First-principles data

Q: What does scalar-relativistic LDA give for a two-atom system of uncharged Ni and Ba in free space (lowest-energy state found, zero impact parameter, as a function of c.m. collision energy) (remark: not checked against measurements)?
A: The r$_{min}$ at 1000 eV is 0.634 Å and the r$_{min}$ at 3000 eV is 0.4549 Å.

Q: What does HSE06 ΔSCF on r²SCAN geometries give for a Ga atom (with a share of the trapped electrons; neighbours O at 1.86, 1.92 and 1.96 Å; nearest metal Zn at 2.57 Å; 1.54 Å from the defect) at an O vacancy (charge 0; the missing O was bonded to 1 Ga and 2 Zn; nearest metals Ga at 1.5 Å, Zn at 1.6 Å, Zn at 2.0 Å, Zn at 3.5 Å and Zn at 3.6 Å) in amorphous phase of In-Ga-Zn-O with 1:1:2 cation stoichiometry (remark: not checked against measurements; a learned potential made the glass)?
A: The Ga 2p XPS binding energy shift vs. the mean over Ga atoms in the defect-free film is -0.23 eV.

Task: estimate the r²SCAN on r²SCAN+rVV10 geometries result for a surface Si atom (bonded to 3 Si, and to O of the adsorbate; 0.3 Å below the adsorbate-free surface's top heavy atom; one of 2 alike) beside reacted H2O2 (split into 2 × OH (on Si)) on pristine p(2×2)-reconstructed Si(100) with buckled dimers (surface concentration Γ = 0.85 nm⁻²) (remark: other products may be lower).
Answer: Bader charge on Si in the ground state 0.87 e, Bader charge on core-ionised Si, counting the hole's positive charge -0.28 e and initial-state ΔBE(Si 2p3/2) range across like atoms (max − min) 0.19 eV

Q: What does ωB97M-V//ωB97X-D3(BJ) give for the SbClBr + Cl⁺ dissociation channel of isolated SbCl$_{2}$Br⁺ (remark: not checked against measurements)?
A: The dissociation energy at 0 K is 6.20 eV.

Q: What does r²SCAN+rVV10 give for a supported Bi_2 cluster on a single layer of WSe$_{2}$ (lowest-energy flat-lying configuration)?
A: The minimum intra-cluster Bi-Bi bond length is 2.67 Å, the shortest interatomic distance to Se in the surface is 3.71 Å, the total Bader charge of the cluster is 0.09 e, the net Hirshfeld spin moment of the cluster is 0.0 μB and the cluster/support interaction energy with the isolated cluster kept at its adsorbed geometry (positive for attraction) is 0.40 eV.

Task: estimate the HSE06 result for a carbon interstitial in ferroelectric lithium metatantalate (chemical potentials referenced to the elemental phases) (remark: a lower state may be missing; not checked against measurements).
Answer: formation energy (E$_{F}$ = E$_{g}$/2) 0.94 eV, favoured charge state with the Fermi energy at the middle of the band gap 4 e, ΔE$_{f}$(q = +4) with the Fermi energy at the VBM -10.04 eV, ΔE$_{f}$(q = +2) with the Fermi energy at the VBM -2.33 eV, ΔE$_{f}$(q = 0) with the Fermi energy at the VBM 5.49 eV and ΔE$_{f}$(q = -1) with the Fermi energy at the VBM 9.80 eV

Task: estimate the r2SCAN result for Pd substituting for Ir at the (110) antiphase boundary in AlIr (Pm-3m, #221) (1/2[1-11] translation, with the structure then moved off ideal parallel to the fault plane).
Answer: QTAIM charge of Pd in the site adjacent to the fault plane -1.42 e, distance between palladium and its closest atom, for Pd on the site nearest the fault plane 2.56 Å, Q$_{Bader}$(Pd), far from the fault -1.47 e, Pd nearest-neighbour distance far from the fault plane 2.596 Å and V$_{rel}$ (far from the fault) 1.6 Å3

Q: What does r²SCAN+rVV10 give for the clean α-Al$_{2}$O$_{3}$(0001) surface with an adsorbed Bi_6 cluster (lowest-energy flat-lying configuration) (remark: the flat form isn't level)?
A: The minimum intra-cluster Bi-Bi bond length is 2.85 Å, the shortest interatomic distance to O in the surface is 2.38 Å, the total Bader charge of the cluster is 0.15 e, the net Hirshfeld spin moment of the cluster is 0.0 μB and the cluster/support interaction energy with the isolated cluster kept at its adsorbed geometry (positive for attraction) is 3.71 eV.

Q: What does DD-r²SCAN give for a hafnium vacancy in monoclinic hafnium dioxide (P2$_{1}$/c, #14) (spin magnetic moments of 1 and 0 μB in charge states -1 and -2, respectively, metastable in charge state -1) (remark: one charge is never the lowest (negative U); the host also self-traps holes; from an extrapolated curve; such barriers missed their lab check, and real ones can be far lower)?
A: The classical thermal barrier for hole capture from the 1D configuration-coordinate model, starting charge state -2 is 0.14 eV.

Task: estimate the HSE06 on r²SCAN+rVV10 geometries result for wurtzite AlN with In on 8.33% of the cation sites (stress-free, one quasi-random Al44In4N48 cell, uniform polarization reversal through the layered hexagonal structure) (remark: not checked against measurements).
Answer: switching barrier E$_{b}$ 265.7 meV per formula unit

Task: estimate the r²SCAN+rVV10 result for an isolated slab with 8 metal-atom layers built from bulk ferroelectric Pca21 Hf$_{0.5}$Zr$_{0.5}$O$_{2}$ in the (110) orientation (polarization along the c axis, alternating Hf/Zr layers, coverage of 1 NH$_{3}$ per 37 Å² on each surface) (remark: not checked against measurements).
Answer: relative polar displacement (film center/bulk, along P$_{bulk}$) 91 %, modulus of the in-plane polar displacement u$_{IP}$ (cations relative to anions, slab centre) 0.264 Å and size of the out-of-plane polar shift between the cation and anion sublattices in the middle of the film 0.000 Å

Q: What does ωB97M-V/C-PCM//B3LYP-D4 give for the wet-chemical oxidation of the silicon–germanium bond in Si(GeH$_{3}$)$_{2}$(OH)–GeH$_{3}$ (SiGe cluster model) by aqueous peracetic acid (3 extra explicit H2O, [etchant] = 1 M, multistep oxidation pathway) (remark: this method missed its lab check; the change with temperature is unreliable; ωB97M-V's barriers for Ge and SiGe are far above those from measured etch rates)?
A: The base-10 logarithm of the per-bond Eyring rate in s⁻¹ at 80 °C and an etchant concentration of 1 mol L⁻¹ is -2.7.

Q: What does HSE06-D3(BJ)//r²SCAN+rVV10 give for the reaction Mg* + 2 Cl* + 2 Hhfac(g) → Mg vacancy + Mg(hfac)2(g) + 2 HCl(g) at a top Mg atom (originally bonded to 5 Cl) on MgCl$_{2}$(10-14) surface (A = 1.56 nm² per surface cell) (remark: r2SCAN+rVV10 missed its lab check on which materials etch)?
A: The overall energy of reaction per atom etched is 2.09 eV.

Task: estimate the HSE06 (relaxed in HSE06) result for interstitial hydrogen in low-density amorphous InGaZnO$_{4}$ (4.75 g/cm³) (168-atom cell, configuration 6) (remark: a learned potential made the glass; the activation energy is too high, to judge by measurements).
Answer: minimax barrier for long-range diffusion starting at the lowest-energy site, charge state +1 1.46 eV

Q: What does r2SCAN give for an O atom (bonded to 3 Ga; 2.56 Å from the defect) at interstitial H (charge -1; as H on metal; nearest metals Zn at 1.7 Å, Ga at 1.7 Å, Ga at 3.1 Å, Ga at 3.4 Å and Zn at 3.5 Å) in amorphous In-Ga-Zn oxide (In:Ga:Zn = 2:2:1) (remark: not checked against measurements; a learned potential made the glass; usually not the lowest form at this charge; without the cell's charged background, about 0.2 eV higher per unit of positive charge; with the core hole its sign may differ)?
A: The initial-state O 1s core-level binding energy shift relative to the O average in the defect-free film is 0.29 eV and the initial-state ΔBE(O 1s) vs. the same atom without the defect is -0.02 eV.

Task: estimate the ωB97X-D3(BJ) result for the pre-reactive complex for the protonolysis reaction HfF$_{4}$ + HCOOH → Hf(HCOO)F$_{3}$ + HF in the gas phase (in the singlet electronic state).
Answer: molar entropy at 298 K and 1 bar referenced to the isolated reactants -152.7 J/(mol K) and q$_{Hirshfeld}$ (first reactant fragment) -0.18 e